| Crystal | System | Method | Remark | Energetically favoured defect charge with the Fermi level at the VB edge of bixbyite-type In₂O₃ [e] | net charge of the most stable defect state when EF coincides with EC of bixbyite In₂O₃ [e] |
|---|---|---|---|---|---|
| O vacancy in the near-interface region of amorphous Al₂O₃ on (001)-oriented bixbyite In₂O₃ | 0.0 Å into the bixbyite In2O3 from interface 1, at a site bonded to 1 Al + 2 In | TASK | one site in one model; shallow levels aren't counted | 2 | 0.00 |